Simulation summary

Q: What does N12 give for a (001) thin film of Bi₂Pd₄Sr (~11 Å thick, indexed on the ordered crystal's axes)?
A: The density of electronic states g(E) within roughly 0.2 eV on either side of the Fermi level is 0.655 states/eV per atom.

Task: estimate the r2SCAN+rVV10 result for Rh at the Sr position in cubic perovskite FeO₃Sr (space group Pm-3m) (1 out of 7).
Answer: density of electronic states g(E) within roughly 0.4 eV on either side of the Fermi level 0.194 states/eV per atom, spin polarisation near the Fermi level 10.23 %, total spin magnetic moment of the cell 28.68 μB and largest single-site spin moment (m_max) 3.473 μB

Q: What does MACE-MPA-0 (machine-learned potential) give for the (1 0 1) face of Au₂NbZn₃ (space group P4/mmm) (11.1 Å thick layer)?
A: The specific surface energy is 1.02 J m-2.

Q: What does r2SCAN give for a sheet of InSiTe3?
A: The lattice constant a is 7.111 angstrom and the thickness between the outermost atoms is 3.777 angstrom.

Task: estimate the r2SCAN result for In₂PdPtTi₂ (space group P-6m2).
Answer: density of electronic states g(E) within roughly 0.4 eV on either side of the Fermi level 0.698 states/eV per atom

Task: estimate the PBEsol result for CaP₄Sr₂ (space group Fdd2).
Answer: formation energy -0.99 eV per atom

Q: What does PET-MAD-S 1.6 (machine-learned potential) give for Mg₂SSe₄Zn₃ (space group P1)?
A: The polycrystalline shear wave velocity is 2.422 km s⁻¹ and the Debye characteristic temperature from elastic data is 282.0 K.

Task: estimate the MACE-MPA-0 (machine-learned potential) result for the (1 1 0) face of AsGaInSb (space group P4mm) (16.1 Å thick layer).
Answer: specific surface energy 0.15 J m-2

Q: What does LDA give for BaCoFeP₂ (space group I-4m2)?
A: The density of electronic states g(E) within roughly 0.4 eV on either side of the Fermi level is 0.596 states/eV per atom.

Q: What does SevenNet-0 (machine-learned potential) give for neutral Y on the Pd site (site 3 of 4) in Pd₉Ti₂Y (space group P4/mmm) (24-atom supercell, referenced to the pure elements)?
A: The ΔEf is 0.83 eV.

Q: What does r2SCAN give for Au₃CuPd₂Sn₆ (space group P-3m1)?
A: The formation energy is -0.25 eV per atom.

Q: What does PBEsol give for a neutral Sr-on-Ba antisite in BaSrZn2 (space group P4/mmm) (32-atom cell, from the pure elements)?
A: The ΔEf is -0.01 eV.

Q: What does SOGGA11 give for a neutral Sn self-interstitial in Pt₁₂SnY₃ (space group P4/mmm) (simulation box of 32 atoms)?
A: The density of electronic states g(E) within roughly 0.4 eV on either side of the Fermi level is 0.407 states/eV per atom.

Task: estimate the r2SCAN+SOC result for Co₇Ge₆Hf₄ (space group Im-3m).
Answer: density of electronic states g(E) within roughly 0.4 eV on either side of the Fermi level 0.485 states/eV per atom

Q: What does TM give for the (110) surface of ZrAuZn2 (space group Fm-3m) (4.5 Å film) (remark: doubtful)?
A: The density of electronic states g(E) within roughly 0.2 eV on either side of the Fermi level is 0.755 states/eV per atom.

Q: What does TASK give for the (1 0 0) face of OS₂Sb₂ (space group Cmc2₁) (3.9 Å thick layer) (remark: doubtful: the cells may differ in a second way, such as a distortion that only some of them made, so their differences needn't come from the stated change)?
A: The IP is 5.67 eV.